Simulation summary

clean amorphous InGaZnO4 surface, O atom (bonded to H and C; donating an H bond to O) of intact adsorbed acetic acid, coverage 0.86 per nm² | HSE06 ΔSCF on r2SCAN+rVV10 geometries (remark: not checked against measurements; one small patch, and a learned potential made the glass; at best metastable, as a reacted form is lower) | XPS chemical shift of O 1s vs. O bonded to H and C in the free AcOH molecule -1.46 eV
dissociation of adsorbed CH2C(O)CHC(C)O into adsorbed CH2C(O)CHCC and O on Ru(10-11) | optB88-vdW//rev-vdW-DF2 (remark: not checked against measurements) | surface reaction energy ΔE, each adsorbate in its own cell -0.76 eV
elemental silicon, C_{Si}–N_{Si} complex, charge 0, spin 1/2, about C3v symmetry, nucleus: Si with 4 Si at 2.35 to 2.36 Å, 5.54 Å from the atom with the most spin, mean of 3 alike | HSE06 (remark: sensitive to the k-mesh) | integrated spin magnetization in the atom's Voronoi volume 0.014 electrons | atomic s spin population ρs (PAW sphere) 0.001 electrons | integrated p spin density inside the atomic PAW sphere 0.005 electrons
free-standing (001) slab of polar orthorhombic (Pca21) HfO2 with 6 cation layers, polar axis c, at +3% biaxial strain, bare, faces named by its polarization as cut | HSE06 on r2SCAN+rVV10 geometries (remark: not checked against measurements) | excess energy of the equally strained parent bulk over the zero-strain bulk monoclinic polymorph (P21/c) 149.7 meV per cation